crystal  system  functional  remark  highest temperature of the ALD window (scanned from 50 to 400 °C) [°C]
thermal atomic layer deposition of iridium on Ir(211) from alternating pulses of Ir(hfac)(CO)$_2$ and H$_2$  doses: 10 Pa for 2 s then 100 Pa for 10 s, with 5 s purges, hfac: hexafluoroacetylacetonate  a mean-field microkinetic model on r2SCAN+rVV10//rev-vdW-DF2 (worse than guessing on published processes)  this model missed its lab check; every site acts as a step edge in the model; the precursor already loosens a ligand as it lands; the model has no sink for the precursor's carbon, so any that stays limits growth; no sign that the precursor is stable  400
thermal ALD cycle RhCp(CO)2/purge/H$_2$O/purge for Rh growth on Rh(100)  doses: 10 Pa for 2 s then 100 Pa for 10 s, with 5 s purges  a mean-field microkinetic model on RPBE//rev-vdW-DF2 (worse than guessing on published processes)  this model missed its lab check; the precursor already loosens a ligand as it lands; the model has no sink for the precursor's carbon, so any that stays limits growth; no sign that the precursor is stable; saturation is unsure, as dense layers rebuild the surface  400
AB-type thermal ALD of Ru on Ru(10$\bar{1}$1) (A = Ru(1,3-butadiene)(PhEt), B = HCOOH)  doses: 10 Pa for 2 s then 100 Pa for 10 s, with 5 s purges, PhEt: ethylbenzene  a mean-field microkinetic model on rev-vdW-DF2 (worse than guessing on published processes)  this model missed its lab check; the precursor already loosens a ligand as it lands; the model has no sink for the precursor's carbon, so any that stays limits growth; no sign that the precursor is stable; rests on which adsorbates are assumed to crowd each other; the precursor may go on decomposing, so the real window may end far lower; the film may be impure; by-products leave only because the model's crowding weakens their binding  400